DFT results

- C16H12O2 [P21]: rVV10 (remark: doubtful) mean electron mass 4.58 electron masses
- Bi4Sr4K2RbCs [#107], (001) biaxial strain, ε = -0.8%: HSE06 mean electron mass 0.17 electron masses
- C4H4As8 [#14]: PBEsol mean electron mass 0.79 electron masses
- Rb2LiAuH6 [I4/mmm], +0.5% uniaxial strain along [100]: PBEsol+D3 (remark: doubtful) mean electron mass 0.88 electron masses
- YScIn2N4 [I-4m2]: LDA mean electron mass 0.22 electron masses
- Al3InAs3Sb [#38]: r2SCAN mean electron mass 0.10 electron masses
- SrGeS2O8 [#166]: r2SCAN (remark: doubtful) mean electron mass 1.15 electron masses
- Mg4SnO5 [I4]: r2SCAN mean electron mass 0.71 electron masses
- SnZnRb2Te4 [#121]: LDA mean electron mass 0.33 electron masses
- NaBiHf2O6 [C2/m]: r2SCAN mean electron mass 1.51 electron masses
- Ga3Se2S [#156], +1.5% biaxial strain parallel to (0001), zero out-of-plane strain: TASK mean electron mass 0.31 electron masses
- Zn5PbS6 [#156]: r2SCAN mean electron mass 0.92 electron masses